O interstitial near the interface of SiO2 and Si0.75Ge0.25(001) strained to Si, 1.8 Å into the Si0.75Ge0.25 from interface 1, bonded to 2 Si at charge 0, bonded to 2 Si at charge -2 by TASK (remark: one site in one model; shallow levels aren't counted; the defect moves or rebonds away from this site) => stable charge across the gap of Si0.75Ge0.25 0.00 e